DFT results

formula & case & method & remark & d_avg of the bonds involved in the stretching mode [Å] & Cartesian interatomic force constant along the bond [eV/Å²] \\
\hline
α-cristobalite SiO2(101) with 4.9 single silanols per nm² & band of the O-H stretch of OH bonded to Si (one mode per cell) at the reacting site after the step O-HfCl3* + H2O2 → O-HfCl2(OOH)* + HCl (earlier: HfCl4 binds at O-H and loses Cl as HCl), 1.6 nm² cell & r²SCAN+rVV10 & the product may have lower forms & 0.962 & 49.8 \\